Calculated properties

HSE06 run on Si2N2O (Cmc21), F on O's site next to F on O's site, charge -1, spin 1/2, about Cs symmetry, nucleus: F with 2 Si at 1.89 to 1.92 Å, part of the defect, 1.89 Å from the atom with the most spin (remark: this charge is never the stable one; in a test radical the isotropic part was over 25% off the all-electron value) finished: isotropic ¹⁹F hyperfine coupling a = 447 MHz, axial ¹⁹F hyperfine coupling b (A∥ = a + 2b) = 155 MHz
HSE06 run on 4H-SiC, F interstitial neighboring a Cl-on-C substitution, 4H polytype, charge -1, spin 1/2, on the hexagonal site of C, about C1 symmetry, nucleus: F with 1 Si at 1.77 Å, part of the defect, 2.84 Å from the atom with the most spin (remark: in a test radical the isotropic part was over 25% off the all-electron value) finished: isotropic ¹⁹F hyperfine coupling a = -2.99 MHz, axial ¹⁹F hyperfine coupling b (A∥ = a + 2b) = 1.27 MHz
PBEsol on HSE06 geometries run on monoclinic HfO2, Nb-on-Hf substitution neighboring a F-on-O substitution, charge +1, spin 1/2, on the O site with 3 Hf at a mean 2.08 Å, about C1 symmetry, nucleus: F with 2 Hf at 2.13 to 2.25 Å and 1 Nb at 2.22 Å, part of the defect, 2.22 Å from the atom with the most spin (remark: in a test radical the isotropic part was over 25% off the all-electron value) finished: isotropic ¹⁹F hyperfine coupling a = -0.82 MHz, axial ¹⁹F hyperfine coupling b (A∥ = a + 2b) = 24.2 MHz
DD-PBE0 on HSE06 geometries run on hafnon (HfSiO4), vacancy on the O sublattice neighboring a F-on-O substitution, charge -2, spin 1/2, about Cs symmetry, nucleus: F with 2 Hf at 2.06 to 2.23 Å, part of the defect, 4.36 Å from the atom with the most spin finished: isotropic ¹⁹F hyperfine coupling a = -34.1 MHz, axial ¹⁹F hyperfine coupling b (A∥ = a + 2b) = -3.28 MHz, net spin on the atom (in its Voronoi cell) = -0.001 electrons
PBEsol on HSE06 geometries run on m-ZrO2, F interstitial neighboring a Ti-on-Zr substitution, charge -2, spin 1/2, about C1 symmetry, nucleus: F with 3 Zr at 2.21 to 2.38 Å and 5 O at 2.30 to 2.53 Å, part of the defect, 3.26 Å from the atom with the most spin (remark: in a test radical the isotropic part was over 25% off the all-electron value) finished: isotropic ¹⁹F hyperfine coupling a = 4.91 MHz, axial ¹⁹F hyperfine coupling b (A∥ = a + 2b) = 3.47 MHz
PBEsol on HSE06 geometries run on ordered Hf0.5Zr0.5O2 (Pc, No. 7), F-on-O substitution neighboring a F-on-O substitution, polar orthorhombic phase, Hf and Zr in alternate (001) planes, charge +1, spin 1/2, on the O site with 1 Hf and 2 Zr at a mean 2.11 Å and the O site with 2 Hf and 1 Zr at a mean 2.11 Å, about C1 symmetry, nucleus: F with 2 Hf at 2.14 to 2.28 Å and 1 Zr at 2.33 Å, part of the defect, 2.33 Å from the atom with the most spin (remark: this charge is never the stable one; in a test radical the isotropic part was over 25% off the all-electron value) finished: isotropic ¹⁹F hyperfine coupling a = 8.39 MHz, axial ¹⁹F hyperfine coupling b (A∥ = a + 2b) = 2.05 MHz
r²SCAN on HSE06 geometries run on MgO (Fm-3m), F on O's site next to Ti on Mg's site, charge +1, spin 1, about C4v symmetry, nucleus: F with 5 Mg at 2.10 to 2.22 Å and 1 Ti at 2.24 Å, part of the defect, 2.24 Å from the atom with the most spin (remark: in a test radical the isotropic part was over 25% off the all-electron value) finished: isotropic ¹⁹F hyperfine coupling a = 22.6 MHz, axial ¹⁹F hyperfine coupling b (A∥ = a + 2b) = -8.28 MHz
PBEsol on HSE06 geometries run on hexagonal GeO2, Y-on-Ge substitution neighboring a F-on-O substitution, charge -1, spin 1/2, about C1 symmetry, nucleus: F with 1 Y at 2.16 Å and 1 Ge at 2.17 Å, part of the defect, 2.17 Å from the atom with the most spin (remark: this charge is never the stable one; in a test radical the isotropic part was over 25% off the all-electron value) finished: isotropic ¹⁹F hyperfine coupling a = 478 MHz, axial ¹⁹F hyperfine coupling b (A∥ = a + 2b) = 198 MHz